{"formula": "Sc6Co2Ni3Pt", "sg": "I4mm", "xc": "PBEsol", "enthalpy of mixing ΔH_mix from the P4/mmm end members Sc3CoNi2 and Sc3CoPt2 [meV per atom]": -4.781, "polycrystalline Poisson's ratio ν (Hill average)": 0.325, "polycrystalline P-wave velocity [km/s]": 5.332, "isotropic aggregate VS [km/s]": 2.715, "ΘD (elastic) [K]": 364.1}